Calculated properties

monoclinic lanthanum gold sulfide (LaAuS₃) (P2₁/m) by optB88-vdW -> volume 25.1 Å³ per atom
hexagonal Zr₂Se₃Te (P6̄m2) by rVV10 -> volume 27.3 Å³ per atom
rhombohedral Cd₃HgSb₄As₄ (R3m), +4.5% biaxial strain in the (0001) plane by CHGNet 0.3.0 (machine-learned potential) (remark: doubtful: it relaxed to a cell whose proportions differ from the given one's by over 8%) -> lowest optical phonon at the zone centre (negative if imaginary) -35.22 cm⁻¹
orthorhombic magnesium cadmium oxide (MgCd₃O₄) (Pmmm) by HSEsol -> calculated band gap 1.29 eV